According to optB88-vdW, Y3Rh2In (space group #123) (remark: doubtful: it includes the strain energy of another functional's geometry) has a formation energy of -0.8 eV atom⁻¹. According to DFT-LDA, LiAgB2S4 (space group #82) has a formation energy of -0.7 eV atom⁻¹. According to HSE, Sr6Cu2AuBi3 (space group #71) has a formation energy of -0.7 eV atom⁻¹. At the PBEsol+D3(BJ)-ATM+SOC level, ordered Na2AuP0.5Sb0.5 (space group #38) shows a formation energy of -0.4 eV atom⁻¹. According to HSE, TiNbMoIr (space group #216) has a formation energy of -0.7 eV atom⁻¹. At the HSE level, Ta2CoP (space group #38) (remark: doubtful: it includes the strain energy of another functional's geometry) shows a formation energy of -0.5 eV atom⁻¹. At the r2SCAN+SOC level, Zn2InAl2 (space group #139) shows a formation energy of 0.1 eV atom⁻¹. According to MS0, B2 VRu has a formation energy of -0.3 eV atom⁻¹. At the OFR2 level, CaIrGaZn (space group #160) (remark: doubtful: it includes the strain energy of another functional's geometry) shows a formation energy of -0.4 eV atom⁻¹. According to DFT-LDA, CoPt4Ni (space group #123) (remark: doubtful: it includes the strain energy of another functional's geometry) has a formation energy of -0.1 eV atom⁻¹. According to r²SCAN, ScZnAu4 (space group #65) has a formation energy of -0.5 eV atom⁻¹. At the r²SCAN level, K2MnCl5Br (space group I4mm) shows a formation energy of -1.7 eV atom⁻¹.